DFT results

crystal, symmetry, case, functional, remark, Si-29 contact hyperfine constant [MHz], anisotropic ²⁹Si hyperfine constant b (A∥ = a + 2b) [MHz]
4H-silicon carbide, #186, "Ni incorporated on the Si sublattice, 4H polytype, charge -2, spin 1, on the hexagonal site of Si, about C3v symmetry, nucleus: Si with 4 C at 1.83 to 1.91 Å, 3.06 Å from the atom with the most spin, mean of 6 alike", PBEsol on HSE06 geometries, the isotropic part lacks core polarization, -2.13, 0.41
β-Si3N4, P63/m, "interstitial Ti, charge +2, spin 1, about S6 symmetry, nucleus: Si with 4 N at 1.72 to 1.78 Å, 3.47 Å from the atom with the most spin, mean of 6 alike", HSE06, the isotropic part lacks core polarization, -4.70, -0.47
c-silicon, -, "complex formed by a vacancy and interstitial F, charge 0, spin 1/2, about Cs symmetry, nucleus: Si with 3 Si at 2.32 to 2.33 Å, with the most spin", PBEsol on HSE06 geometries, the isotropic part lacks core polarization, -196, -45.5
low quartz (silica), -, "complex formed by Mg incorporated on the Si sublattice and N incorporated on the O sublattice, charge +1, spin 1, about C1 symmetry, nucleus: Si with 4 O at 1.59 to 1.83 Å, 2.92 Å from the atom with the most spin", PBEsol on HSE06 geometries, the isotropic part lacks core polarization, -19.6, -2.01